DFT results

According to HSE03, GeBi2Se2Te2 (R3m, #160) has a theoretical Eg (direct) of 0.481 eV.
According to GGA-PBEsol, YNi2Si2 (I4/mmm) has a formation energy per atom of -0.93 eV atom⁻¹.
According to PET-OMAD-S+D3(BJ) (machine-learned potential), a (110) slab of CdTe (9.4 Å film) has a surface energy σ of 0.47 J/m².
At the r²SCAN level, a (110) slab of ordered Sc0.5In0.5N (P4/mmm, #123) (9.1 Å film) shows a surface energy σ of 1.10 J/m².